| compound | symmetry | system | functional | result |
|---|---|---|---|---|
| Sc₃Pt₂Au | P4/mmm, #123 | point defect Pd(Pt), sublattice concentration 1/8 | OFR2 | density of states within about 0.4 eV of the Fermi level 0.629 states/eV per atom |
| ZrSSe | Pmn2₁, #31 | two-dimensional (2D) nanosheet, 5-layer | rVV10 | electron effective mass 0.73 m_e |